Simulation summary

crystal  space group  case  functional  remark  result  expt.
SiGeS2Se2  C2/m  1/1 SL  LDA  doubtful: it includes the strain energy of another functional's geometry  formation energy per atom -0.4 eV per atom  -
LaYAu2O4  P-6m2  2/2 SL  MACE-MPA-0 (machine-learned potential)  -  bulk modulus B0 105 GPa  -
Ti2Au  I4/mmm  -  PBEsol+DMFT  -  computed electronic band gap 0.0 eV  -
Fe2CuCo2NiCdGa  P-4m2  2/2 SL  r2SCAN  -  near-Fermi-level density of states (DOS, window half-width ≈ 0.4 eV) 0.512 states/eV per atom; spin polarization around the Fermi energy -37.10 %; max. atomic spin moment ms 3.044 μ_B  -
BaGaSb  P3m1  -  r2SCAN  doubtful: the gap is so narrow that the bands may be inverted  harmonic mean of the directional hole effective masses 0.313 m₀  -
RuWCo2  Pmm2  1/1 SL  PET-OMat-S (machine-learned potential)  -  average volume per atom 13 Å^3/atom  -
Ti6TlInN2  P4/mmm  1/1 SL  HSE06  -  computed electronic band gap 0.0 eV  -
CoNiIr4Si4  P-3m1  2 + 2 superlattice  r2SCAN+rVV10  -  average volume per atom 13 Å^3/atom  -
Nb2Co2SiGe  Pmc2_1  4/4 SL  PBEsol  -  near-Fermi-level density of states (DOS, window half-width ≈ 0.4 eV) 0.576 states/eV per atom  -
HfNbSeSTe2  P3m1  2 + 2 superlattice  rVV10  -  formation energy per atom -0.9 eV per atom  -
HfRh2AsP  P3m1  3 + 3 superlattice  r2SCAN  -  formation energy per atom -0.9 eV per atom  -
Li2Au2SeS  C2/m  2/2 SL  PET-OMAD-S (machine-learned potential)  -  isotropic shear modulus μ (Hill approximation) 8.54 GPa; aggregate Young's modulus Y (VRH) 23.15 GPa; Poisson's ratio (Voigt–Reuss–Hill average) 0.356; aggregate compressional wave velocity VP 2.478 km s⁻¹; transverse elastic wave velocity in the polycrystal 1.173 km s⁻¹; θD^el 137.9 K  -
RbKCu2C4  Pmmm  2 + 2 superlattice  HSE06  -  me* 0.46 m₀  -
TaVPd  P4mm  1/1 SL  TASK  -  reflectance at 589 nm 58.33 %; extinction coefficient at 589 nm 3.650; refractive index at a wavelength of 193 nm 1.335; extinction coefficient at 193 nm 2.514  -
WC-type tantalum mononitride  -  -  RPA@r2SCAN  -  formation energy per atom -1.3 eV per atom  TaN (phase not stated): formation enthalpy = -243.3 kJ/mol (298 K)
BaSrNi2S6  P-6m2  1 + 1 superlattice  HSE06  -  formation energy per atom -1.0 eV per atom  -